DFT results

According to HSE06, the (010) surface of Co2PdNi3 (C2/m) (11.4 Å film) (remark: doubtful: it includes the strain energy of another functional's geometry) has a surface energy of 1.62 J m-2.
According to r2SCAN, In3Ga2AlSb6 (P2) has an a-axis lattice constant of 6.346 Å, a lattice parameter b of 6.382 Å and a unit-cell parameter c of 9.999 Å.
At the PBEsol level, an Al atom occupying a Si lattice site (3-fold site) in Sc3Cu4Si4 (C2/m) (1 of 12 replaced) shows a N(E) within ~0.4 eV of EF of 0.316 states/eV per atom.
At the vdW-DF2 level, Be substituting for In (site 2 of 2) in bixbyite In2O3 (Ia-3) (1 in 16) shows a calculated largest spacing between adjacent energy levels near the Fermi level of 1.083 eV and a calculated highest occupied to lowest unoccupied eigenvalue gap of 0.000 eV. As measured, undoped In2O3 (cubic, Ia-3) has a band gap of 2.8 eV (direct).
At the r2SCAN+D3(BJ) level, a sheet of Ga6Te4SeS (Cm) (1 layer) shows an E_form of -0.44 eV per atom.
According to HSE06, a Na atom occupying a Ca lattice site in BaCaMn2O5 (P4/mmm) (1 of 4 replaced) (remark: not the ground state) has a total spin magnetic moment of the cell of 31 μ_B and a highest spin magnetic moment among all atomic sites of 3.420 μ_B.
At the PET-OMat-S (machine-learned potential) level, the (001) facet of ferberite (FeWO4) (t_film = 7.4 Å) shows a surface energy of 1.04 J m-2.
At the PBEsol level, a neutral Ge vacancy defect (site 2 of 7) in SnGe7Si4 (Pm) (24-atom host supercell) shows a calculated highest occupied to lowest unoccupied eigenvalue gap of 0.000 eV.
At the MACE-MPA-0 (machine-learned potential) level, Rh2CoSe6(110) surface (C2/m) (t_film = 14.3 Å) shows a surface energy of 0.84 J m-2.
At the r2SCAN level, NiV2Se4(010) surface (C2/m) (t_film = 8.3 Å) shows a workfunction of 5.01 eV.
According to r2SCAN+D3(BJ), a sheet of WMoSSe3 (P2/m) (2 layers) (remark: doubtful) has an electron effective mass of 0.50 m_e.
According to LDA, L10 FeNi(110) surface (P4/mmm) (t_film = 3.5 Å) has a workfunction of 4.58 eV.
According to PBEsol, Y2NiF8 (C2/m) has a θD from the mean sound velocity of 417.7 K.
According to PBEsol, Ta12SnAu3 (Fm-3) has a calculated bandgap energy of 0.00 eV.
At the WC level, a thin (001)-oriented layer of V2W5 (thickness ≈ 14 Å, indexed as {310} in the underlying cubic cell, Mo substituted for the outermost W) shows a workfunction of 3.29 eV.
According to r2SCAN+D3(BJ), a two-dimensional structure of Sn2O3 (C2/m) (number of layers: 1) has a harmonic mean of the directional hole effective masses of 0.952 m_e.
At the PBEsol level, an Ag atom occupying a Pb lattice site (site 1 of 2) in Pb2VO2F5 (P-1) (1 of 8 replaced) shows a total spin magnetic moment of the cell of 1 μ_B and a highest spin magnetic moment among all atomic sites of 0.433 μ_B.
According to PBEsol, Zn2Ge2PAs3 (C2) has a calculated largest spacing between adjacent energy levels near the Fermi level of 0.452 eV and a calculated highest occupied to lowest unoccupied eigenvalue gap of 0.452 eV.
According to optPBE-vdW, the (100) surface of Hg3STe2 (Imm2) (8.9 Å film) has an E_vac − E_CBM of 4.73 eV.
According to TASK, a sheet of At2Br (C2) (2 layers) has an E_vac − E_CBM of 4.81 eV.
According to PBEsol, MoPt3Pd3 (P63/m) has a N(E) within ~0.4 eV of EF of 0.908 states/eV per atom, a VRH shear modulus G of 86.92 GPa, a polycrystalline Young's modulus (Hill) of 234.4 GPa, a C11 of 384.9 GPa, a C12 of 195.7 GPa and a C13 of 179.5 GPa.
At the PBEsol level, Ga substituting for Si (12-fold site) in Ti10Si7 (P-31m) (1 in 14) shows a N(E) within ~0.4 eV of EF of 0.763 states/eV per atom.
According to r2SCAN+SOC, Pt5Zn2Al (Pbam) has a N(E) within ~0.4 eV of EF of 0.367 states/eV per atom.
At the r2SCAN level, an Au atom occupying a Hg lattice site in HgCr2Se4 (I41/amd) (1 of 4 replaced) shows a substitution energy of 0.75 eV.
At the HSE06 level, Cs2PbBrI3(001) surface (Immm) (t_film = 9.5 Å) shows a VBM depth below vacuum of 5.40 eV.
According to PBEsol, Ba2ThAg2Se5(100) surface (C2/m) (t_film = 12.7 Å) has an E_vac − E_CBM of 3.35 eV.
According to r2SCAN, Pb2HgS3 (C2/m) (remark: doubtful) has a harmonic mean of the directional hole effective masses of 0.393 m_e.
According to HISS, Nb3W2Mo3 (P-1) has a N(E) within ~0.2 eV of EF of 0.394 states/eV per atom.
According to r2SCAN, the (100) surface of NiCu2Al (I-4m2) (9.1 Å film) has a mean nearest-neighbour (NN) spacing of 2.479 Å, a vertical distance between the film's topmost and bottommost nuclei of 7.345 Å and a minimum interatomic distance of 2.431 Å.
According to r2SCAN, an Au atom occupying an Ag lattice site (site 2 of 3) in Ag5Cu3 (P4/mmm) (1 of 20 replaced) has an a-axis lattice constant of 2.876 Å, a unit-cell parameter c of 14.63 Å, an average of the 13 shortest interatomic distances from the doping site of 2.848 Å and a ΔV/V (per-atom volumes) of 0.091 %.
At the PET-OMat-S+D3(BJ) (machine-learned potential) level, In6Ga2TeSe7 (Cm) shows a lowest optical-branch frequency at the BZ center (negative for an imaginary mode) of 35.25 cm⁻¹.
According to r2SCAN, a Sn atom occupying a Bi lattice site in a sheet of GeBiSbTe4 (1 of 4 replaced) has an a-axis lattice constant of 4.291 Å, a lattice parameter b of 7.461 Å, an out-of-plane distance between the outermost atoms of 10.94 Å, an average of the 6 shortest interatomic distances from the doping site of 3.100 Å and a change in the in-plane area per atom of -0.498 %.